DFT results

Within PBEsol ΔSCF on r2SCAN+rVV10 geometries, a surface O atom (bonded to H and Si, and to Hf of the adsorbate; donating an H bond to O; level with the adsorbate-free surface's top heavy atom) beside the adsorbed product of the step O-Hf(NEtMe)3* + N2H4 → O-Hf(NEtMe)2(NHNH2)* + HNEtMe (earlier: Hf(NEtMe)4 binds at O-H and loses NEtMe as HNEtMe) on α-cristobalite SiO2(101) with 4.9 single silanols per nm² (coverage 0.61 per nm²) (remark: its lab check passed, but had no case like this; the product may have lower forms) is found to have an O 1s core-level binding energy (CLBE, from the surface's pre-adsorption vacuum level, aligned to one measured peak) of 538.42 eV and an O 1s binding energy shift relative to the substrate peak of 0.48 eV. the Fe(OH) + O channel of gas-phase FeO(OH) dissociation was studied in PBE0-D3(BJ)//ωB97X-D3(BJ) (remark: not checked against measurements; a ground state's spin is unsure), where its energy required to break the bond at T = 0 K equals 4.38 eV. Ir-site As at the energy barrier top for 1/6[11-2] shear on (111) in Ir (space group Fm-3m, no. 225) was studied in r²SCAN, where its arsenic Bader net charge at the nearest site to the fault plane equals 0.33 e, its distance between arsenic and its closest atom, for As on the site nearest the fault plane equals 2.644 angstrom, its net atomic charge of As from Bader analysis, far from the fault equals 0.35 e, its d_NN(As) far from the fault equals 2.726 angstrom and its relaxation volume far from the fault equals 1.3 Å3. MoO2Br2* + SiCl3* → MoO2Br* + SiBrCl3* on Mo3Si(110) (Si termination) was studied in harmonic transition-state theory on RPBE//rev-vdW-DF2, where its log10 of the forward rate constant in s⁻¹ at 200 °C, per site at unit coverages equals 5.5, its log10 of the forward rate constant in s⁻¹ at 300 °C, per site at unit coverages equals 7.0 and its log10 of the forward rate constant in s⁻¹ at 400 °C, per site at unit coverages equals 8.1. Within PBEsol on r2SCAN+rVV10 geometries, a short-circuited Al(001)/KNbO3(001)/Al(001) capacitor with a tetragonal P4mm film (16 cation planes thick, ending in NbO2 below and KO above, fcc Al strained to fit the film, abrupt single-domain model, polarized away from the top interface) (remark: the same calculation in HSE06 missed its lab check; an electrode reconstructed; sensitive to the k-mesh; carriers spilled into the film in r2SCAN+rVV10, so barriers and fields reflect a pinned band edge, not the interface) is found to have an electron Schottky barrier height with polarization pointing away from the interface of -0.11 eV, a φ_Bn at the interface where P points from the film into the electrode of -0.45 eV, a hole Schottky barrier height with polarization pointing away from the interface of 1.66 eV and a p-type Schottky barrier with polarisation pointing towards the interface of 2.00 eV. the reaction CH2CH* + O* → C2H2* + OH* on the Mo(110) surface was studied in harmonic transition-state theory on rev-vdW-DF2 (remark: this method missed its lab check on barriers; a lower path, on which other bonds change too, may exist), where its log10 of the forward rate constant in s⁻¹ at 200 °C, per site at unit coverages equals 0.2, its log10 of the forward rate constant in s⁻¹ at 300 °C, per site at unit coverages equals 2.5, its log10 of the forward rate constant in s⁻¹ at 400 °C, per site at unit coverages equals 4.1 and its log10 of the reverse rate constant in s⁻¹ at 300 °C, per site at unit coverages equals 2.8. Within transition-state theory on optB88-vdW//r2SCAN+rVV10, bis(ethylcyclopentadienyl)ruthenium adsorbed on a full inhibitor layer of HCOOH (bound by HCOOH → CHO2* + ½ H2; 5.6 per nm²), less one molecule per cell, on TiN (100), bare (simulation cell cross-section 1.78 nm²) (remark: not checked against measurements; with estimated vibrations) is found to have an Arrhenius E_a for molecular desorption at 250 °C of 0.97 eV, a lg(k_des/s⁻¹), molecular desorption, T = 150 °C of 6.6, a lg(k_des/s⁻¹), molecular desorption, T = 250 °C of 8.9 and a lg(k_des/s⁻¹), molecular desorption, T = 350 °C of 10.4. Hf in an interstitial position (Hf_i) in Si-I (N↑ − N↓ equivalent to 2 μB at q = +2 and 3 μB at q = +1) was studied in HSE06 (remark: the spin is unsure; such energies were too low in their lab check), where its vertical optical emission energy, conduction band to defect, charge +2 before capture equals 0.72 eV, its vertical absorption energy for exciting an electron from the defect at charge +1 to the conduction band equals 0.88 eV, its vertical PL energy, valence band hole captured by the defect at q = +1 equals 0.26 eV and its vertical absorption energy for exciting a valence band electron to the defect at charge +2 equals 0.42 eV.